Computed values

At the DFT (r2SCAN) level, monoclinic CuCdAlS3 (Cm, No. 8) shows a computed direct gap E_g,dir of 1.092 eV.

According to HISS, trigonal SnGe7Si4 (P3m1, No. 156) has a computed direct gap E_g,dir of 0.550 eV and an orientationally averaged effective hole mass (harmonic average) of 0.179 mₑ.

According to HSE06+D3(BJ), monoclinic InAsS3 (C2/m, No. 12) (in the InSbS3 lattice) has a computed direct gap E_g,dir of 1.750 eV.

According to hybrid DFT (HSE06), trigonal ordered Rb0.5K0.5Se0.5S0.5 (P3m1, No. 156) has a computed direct gap E_g,dir of 2.434 eV.

According to hybrid DFT (HSE06), K2NiF4-type Rb2MgF4 (I4/mmm, No. 139) (uniaxially strained by +2% along [100]) has a computed direct gap E_g,dir of 8.547 eV, an E_strained − E_unstrained of 1.289 meV atom⁻¹ and a uniaxial stress (tension positive) of 1.219 GPa.

According to hybrid DFT (HSE06), orthorhombic ordered Mg0.75Hg0.25O (Cmmm, No. 65) has a computed direct gap E_g,dir of 2.570 eV.

According to optPBE-vdW, orthorhombic B5PAs2Sb2 (Imm2, No. 44) has a computed direct gap E_g,dir of 0.483 eV.

At the DD-RSH-CAM level, InSnF5 (Immm) shows a computed direct gap E_g,dir of 5.803 eV.